crystal & space group & case & method & result \\
\hline
Mo$_{2}$Si$_{3}$C$_{5}$ & No. 160 & -0.5% uniaxial strain parallel to [0001] & r2SCAN & volume 11 Å³ per atom \\
HfMnIrRh & No. 216 & - & LDA & net moment 1.2 μB per atom \\